DFT results

Compound  Space group  Case  Theory  Remark  Result
RbCl2F  No. 123  uniaxial [100] strain of -0.5%  vdW-DF-C09  without LO-TO splitting  ω_max(Γ) 434 cm⁻¹
MgLa2Al  No. 225  -  PBEsol  -  calculated energy gap 0.00 eV